Calculated properties

Crystal, Case, Functional, Remark, Result
a free-standing (011) film of 8 cation layers cut from polar orthorhombic (Pca21) ZrO2, "polar axis c, with 1 × (O replaced by N on the positive face and H⁺ added on the negative face) per 38 Å² cell", r2SCAN on r2SCAN+rVV10 geometries, not checked against measurements, "surface energy (mean of both faces, relative to the crystal and free NH3 and H2O at 0 K) 1.80 J m⁻²; relative energy (references: monoclinic P21/c bulk, free NH3 and free H2O, 0 K) 582.0 meV per cation; total energy of the corresponding bulk phase relative to the bulk m-phase (P21/c) 50.0 meV per cation"
"freestanding (110)-oriented HfO2 thin film 8 cation layers thick, cut from the ferroelectric orthorhombic Pca2_1 phase", "polar axis c, with 1 × (O replaced by 2 Cl) on each face per 36 Å² cell", r2SCAN on r2SCAN+rVV10 geometries, not checked against measurements, "surface energy (mean of both faces, relative to the crystal and free HCl and H2O at 0 K) 0.66 J m⁻²; relative energy (references: monoclinic P21/c bulk, free HCl and free H2O, 0 K) 250.5 meV per cation; total energy of the corresponding bulk phase relative to the bulk m-phase (P21/c) 61.7 meV per cation; reaction energy ΔEr of the pristine film with HCl, releasing H2O, per O replaced by 2 Cl (negative if favourable) -2.640 eV; absolute vacuum-level difference between the two surfaces 0.00 eV"
"freestanding (010)-oriented Hf0.5Zr0.5O2 thin film 5 cation layers thick, cut from the ferroelectric orthorhombic Pca2_1 phase", "polar axis c, Hf and Zr in alternate planes, bare", r2SCAN+rVV10, not checked against measurements, surface energy (mean of both faces) 2.31 J m⁻²; total energy relative to the bulk m-phase (P21/c) 804.0 meV per cation; total energy of the corresponding bulk phase relative to the bulk m-phase (P21/c) 38.7 meV per cation; absolute vacuum-level difference between the two surfaces 0.32 eV